Simulation summary

According to r2SCAN, Mn8AlSi7N16 (P-4) has a theoretical band gap of 0.00 eV.
At the r2SCAN level, ZnB12H12 (C2/c) shows a theoretical band gap of 4.90 eV.
According to HSE06, Y4N2Te3 (Pnnm) has a theoretical band gap of 0.88 eV.
At the r2SCAN level, CoNi3 (I4/mmm) shows a theoretical band gap of 0.00 eV.
At the r²SCAN+U level, Pb2Y2Bi4O11 (P1) shows a theoretical band gap of 1.51 eV.
At the DD-r²SCANH level, Li2CaMgAl2N4 (P2_1/c) shows a theoretical band gap of 4.85 eV.
According to r2SCAN, TiSn3O8 (Pmm2) has a theoretical band gap of 2.40 eV.
At the HSEsol level, Ag8In8SbTe7S7I (P1) shows a theoretical band gap of 0.69 eV.